First-principles data

ZrO<sub>2</sub> [P4<sub>2</sub>/nmc, #137], substitutional Cl impurity at the O site
functional: r2SCAN
Q<sub>Bader</sub>(Cl), q = +1: -0.69 e
Q<sub>Bader</sub>(Cl), q = -1: -0.70 e

alpha-AlF3 [R-3c], interstitial Cl
functional: r2SCAN
Q<sub>Bader</sub>(Cl), q = +2: 0.90 e
Q<sub>Bader</sub>(Cl), q = +1: 0.42 e
Q<sub>Bader</sub>(Cl), q = 0: -0.08 e